Calculated properties

Compound & Space group & Case & Theory & E$_{vac}$ − E$_{VBM}$ [eV] \\
\hline
Mg4CdSe5 & R3m & (11-20) surface, 8.5 Å film & AM05 & 5.95 \\